Relaxed structures from a DFT study of Ca on Ga's site next to Ge on Ga's site in GaN (P63mc)

They can include metastable forms and reference structures, such as a clean host or a free molecule. Learned potentials proposed many of the starting structures, and made any amorphous part.

A periodic cell (CaGa148GeN150), relaxed in HSEsol:
300
Lattice="15.8109 0 0 -7.9054 13.6926 0 0 0 15.4283" pbc="T T T"
Ga 12.649 1.826 0.001
Ga 7.904 4.565 0
Ga 6.323 7.302 -0.001
Ga 4.743 10.041 0
Ga -0.006 12.777 0.003
N -0.001 1.825 1.937
N 3.162 1.816 1.938
N 6.302 1.838 1.91
N 9.495 1.825 1.912
N 12.649 1.826 1.939
N -1.582 4.565 1.937
N 1.578 4.563 1.937
N 4.736 4.566 1.933
N 7.904 4.562 1.938
N 11.07 4.566 1.934
N -3.158 7.306 1.933
N -0.009 7.308 1.938
N 3.159 7.297 1.933
N 6.323 7.302 1.937
N 9.487 7.302 1.937
N -4.746 10.04 1.937
N 1.581 10.016 1.91
N 4.74 10.042 1.938
N 7.904 10.042 1.937
N -1.589 10.077 1.922
N -6.32 12.782 1.933
N -3.135 12.756 1.922
N 3.165 12.788 1.912
N 6.326 12.782 1.934
N -0.069 12.74 1.999
Ge -1.635 11.836 2.546
Ga 1.576 0.914 2.574
Ga 4.748 0.929 2.573
Ga 11.065 0.912 2.572
Ga 14.228 0.913 2.573
Ga 7.895 0.978 2.565
Ga -0.002 3.65 2.57
Ga 3.161 3.652 2.571
Ga 6.318 3.661 2.574
Ga 9.489 3.651 2.574
Ga 12.648 3.65 2.573
Ga -1.583 6.386 2.574
Ga 1.58 6.389 2.571
Ga 4.741 6.389 2.571
Ga 7.904 6.388 2.572
Ga 11.066 6.387 2.57
Ga -3.184 9.116 2.578
Ga 0.016 9.125 2.573
Ga 3.167 9.119 2.574
Ga 6.322 9.128 2.572
Ga 9.478 9.124 2.572
Ga 1.631 11.826 2.565
Ga -4.765 11.855 2.578
Ga 4.744 11.87 2.574
Ga 7.902 11.867 2.57
N -1.821 11.729 4.346
N 7.904 1.168 4.428
N 1.801 11.739 4.428
N 1.578 0.916 4.511
N 4.745 0.911 4.506
N 11.067 0.913 4.511
N 14.233 0.917 4.511
N -0.001 3.651 4.508
N 3.157 3.651 4.509
N 6.298 3.701 4.508
N 9.511 3.7 4.507
N 12.653 3.653 4.511
N -1.581 6.387 4.511
N 1.578 6.386 4.509
N 4.744 6.391 4.507
N 7.905 6.396 4.509
N 11.066 6.393 4.506
N -3.192 9.086 4.506
N -0.001 9.132 4.506
N 3.191 9.082 4.508
N 6.329 9.125 4.509
N 9.48 9.125 4.508
N -4.796 11.863 4.506
N 4.797 11.865 4.507
N 7.907 11.865 4.506
Ga -0.002 1.83 5.144
Ga 3.16 1.828 5.143
Ga 12.647 1.825 5.143
Ga 6.322 1.88 5.14
Ga 9.494 1.875 5.137
Ga -1.579 4.561 5.144
Ga 1.577 4.562 5.143
Ga 4.73 4.58 5.148
Ga 7.906 4.569 5.137
Ga 11.079 4.578 5.146
Ga -3.17 7.281 5.149
Ga 0 7.301 5.143
Ga 3.169 7.284 5.148
Ga 6.323 7.302 5.141
Ga 9.485 7.301 5.142
Ga -4.755 10.035 5.142
Ga -1.619 9.995 5.128
Ga 1.627 10.013 5.14
Ga 4.747 10.04 5.137
Ga 7.903 10.041 5.142
Ga -6.347 12.785 5.149
Ga -3.222 12.771 5.128
Ca -0.006 12.777 5.119
Ga 3.208 12.762 5.137
Ga 6.342 12.784 5.146
N 0.001 1.827 7.083
N 3.164 1.824 7.082
N 6.324 1.832 7.085
N 9.488 1.832 7.085
N 12.649 1.826 7.083
N -1.58 4.565 7.083
N 1.58 4.564 7.082
N 4.739 4.567 7.086
N 7.905 4.565 7.08
N 11.072 4.569 7.086
N -3.162 7.301 7.086
N -0.001 7.306 7.082
N 3.162 7.298 7.086
N 6.323 7.303 7.081
N 9.487 7.303 7.081
N -4.744 10.041 7.08
N -1.585 10.049 7.067
N 1.586 10.039 7.085
N 4.744 10.041 7.08
N 7.906 10.042 7.081
N -6.326 12.782 7.086
N -3.158 12.773 7.067
N 3.168 12.778 7.085
N 6.33 12.782 7.086
N 0.001 12.781 7.331
Ga 1.581 0.915 7.715
Ga 4.751 0.911 7.71
Ga 11.063 0.911 7.713
Ga 14.229 0.914 7.714
Ga 0 3.652 7.715
Ga 3.162 3.651 7.714
Ga 6.323 3.655 7.716
Ga 9.488 3.654 7.715
Ga 12.649 3.651 7.714
Ga -1.58 6.39 7.715
Ga 1.58 6.39 7.714
Ga 4.744 6.391 7.717
Ga 7.905 6.39 7.711
Ga 11.067 6.391 7.718
Ga -3.162 9.129 7.712
Ga 0.001 9.136 7.71
Ga 3.164 9.126 7.716
Ga 6.323 9.129 7.711
Ga 9.485 9.128 7.713
Ga -4.743 11.868 7.712
Ga 4.746 11.868 7.715
Ga 7.906 11.866 7.718
Ga 7.908 0.924 7.757
Ga -1.583 11.866 7.764
Ga 1.591 11.864 7.757
N 1.58 0.913 9.654
N 4.744 0.911 9.654
N 7.905 0.941 9.699
N 11.067 0.913 9.658
N 14.231 0.914 9.654
N 0 3.652 9.654
N 3.16 3.652 9.653
N 6.321 3.656 9.657
N 9.489 3.657 9.656
N 12.649 3.653 9.654
N -1.582 6.389 9.654
N 1.58 6.389 9.653
N 4.744 6.391 9.655
N 7.905 6.392 9.652
N 11.067 6.392 9.656
N -3.164 9.126 9.652
N -0.002 9.13 9.654
N 3.164 9.124 9.657
N 6.325 9.128 9.651
N 9.486 9.129 9.652
N -4.747 11.868 9.652
N -1.605 11.853 9.701
N 1.605 11.853 9.699
N 4.749 11.867 9.656
N 7.906 11.866 9.656
Ga -0.001 1.826 10.284
Ga 3.162 1.826 10.281
Ga 6.32 1.833 10.298
Ga 9.492 1.834 10.299
Ga 12.648 1.826 10.282
Ga -1.581 4.564 10.284
Ga 1.58 4.564 10.285
Ga 4.741 4.566 10.284
Ga 7.905 4.566 10.283
Ga 11.069 4.566 10.284
Ga -3.163 7.301 10.283
Ga 0 7.303 10.281
Ga 3.162 7.301 10.284
Ga 6.325 7.303 10.284
Ga 9.485 7.303 10.284
Ga -4.744 10.041 10.282
Ga -1.585 10.032 10.3
Ga 1.585 10.034 10.298
Ga 4.744 10.041 10.283
Ga 7.904 10.04 10.284
Ga -6.327 12.78 10.283
Ga -3.172 12.781 10.3
Ga 0.003 12.782 10.259
Ga 3.172 12.781 10.299
Ga 6.326 12.781 10.284
N -0.001 1.826 12.224
N 3.158 1.827 12.222
N 6.319 1.829 12.239
N 9.489 1.829 12.238
N 12.651 1.828 12.221
N -1.582 4.564 12.224
N 1.579 4.564 12.224
N 4.74 4.565 12.224
N 7.905 4.566 12.223
N 11.068 4.565 12.224
N -3.164 7.301 12.224
N -0.001 7.299 12.222
N 3.161 7.3 12.224
N 6.324 7.303 12.224
N 9.485 7.303 12.224
N -4.746 10.04 12.223
N -1.584 10.034 12.239
N 1.58 10.036 12.239
N 4.744 10.04 12.223
N 7.904 10.041 12.224
N -6.327 12.78 12.224
N -3.17 12.782 12.239
N 0 12.78 12.22
N 3.166 12.781 12.238
N 6.325 12.781 12.224
Ga -1.577 11.87 12.84
Ga 1.578 0.914 12.853
Ga 4.736 0.918 12.854
Ga 7.905 0.909 12.853
Ga 11.073 0.916 12.855
Ga 14.229 0.913 12.855
Ga -0.001 3.651 12.855
Ga 3.16 3.652 12.854
Ga 6.323 3.657 12.854
Ga 9.486 3.656 12.856
Ga 12.648 3.651 12.855
Ga -1.582 6.388 12.853
Ga 1.581 6.388 12.854
Ga 4.743 6.39 12.854
Ga 7.904 6.39 12.856
Ga 11.066 6.389 12.854
Ga -3.168 9.124 12.854
Ga 0 9.121 12.854
Ga 3.166 9.125 12.854
Ga 6.323 9.128 12.856
Ga 9.483 9.127 12.854
Ga -4.751 11.864 12.854
Ga 1.577 11.869 12.853
Ga 4.747 11.865 12.856
Ga 7.903 11.866 12.854
N 1.578 0.913 14.793
N 4.735 0.913 14.794
N 7.902 0.905 14.805
N 11.072 0.916 14.788
N 14.229 0.913 14.794
N -0.002 3.651 14.795
N 3.16 3.651 14.794
N 6.323 3.657 14.79
N 9.484 3.656 14.792
N 12.648 3.651 14.794
N -1.583 6.388 14.793
N 1.579 6.389 14.794
N 4.742 6.39 14.793
N 7.904 6.39 14.795
N 11.066 6.39 14.794
N -3.168 9.126 14.797
N -0.004 9.122 14.794
N 3.166 9.125 14.79
N 6.323 9.128 14.795
N 9.484 9.127 14.794
N -4.749 11.864 14.797
N -1.582 11.867 14.793
N 1.573 11.869 14.805
N 4.746 11.863 14.792
N 7.904 11.866 14.794
Ga -0.003 1.826 15.426
Ga 3.155 1.828 15.426
Ga 6.317 1.834 15.411
Ga 9.493 1.829 15.413
Ga -1.583 4.562 15.426
Ga 1.579 4.564 15.426
Ga 4.741 4.566 15.425
Ga 11.067 4.563 15.426
Ga -3.164 7.297 15.423
Ga -0.002 7.297 15.426
Ga 3.162 7.3 15.425
Ga 9.484 7.301 15.426
Ga -4.75 10.038 15.425
Ga -1.583 10.036 15.388
Ga 1.584 10.032 15.411
Ga 7.902 10.041 15.426
Ga -6.331 12.782 15.423
Ga -3.168 12.781 15.388
Ga 3.168 12.784 15.413
Ga 6.323 12.78 15.426
